{"formula": "Y4CS3", "sg": "Cmmm", "xc": "r2SCAN", "CIE 1976 lightness": 52, "CIELAB a*": -5, "b* coordinate in CIELAB colour space": -3, "chroma C*": 6}
{"formula": "Al2Pd9Y", "sg": "P4/mmm, No. 123", "xc": "r2SCAN", "CIE 1976 lightness": 80, "CIELAB a*": -1, "b* coordinate in CIELAB colour space": -2, "chroma C*": 3}
{"formula": "Ir6MnCr", "sg": "P4/mmm, No. 123", "xc": "r2SCAN", "CIE 1976 lightness": 85, "CIELAB a*": 0.00, "b* coordinate in CIELAB colour space": -2, "chroma C*": 2}
{"formula": "MoTi", "sg": "Imma, No. 74", "xc": "r2SCAN", "CIE 1976 lightness": 80, "CIELAB a*": 1, "b* coordinate in CIELAB colour space": 1, "chroma C*": 1}